Simulation summary

Si(CH3)2(N(C(CH3)(NCH3))(CH3)) in the adsorbed state on the (0001) face of Ru was studied in rev-vdW-DF2, where its d(N_ads–Ru_surf), shortest equals 2.13 Å, its d(C_ads–Ru_surf), shortest equals 2.25 Å, its d(Si_ads–Ru_surf), shortest equals 2.40 Å, its max. C-N bond length (adsorbate) equals 1.48 Å, its internal C-C bond length of the adsorbate equals 1.51 Å and its N-Si bond length of the adsorbed species equals 1.91 Å.